DFT results

[PET-MAD-S 1.6 (machine-learned potential)] SrIr2 (Fd-3m), +1.5% biaxial strain in the (001) plane: volume = 19.3 Å³ per atom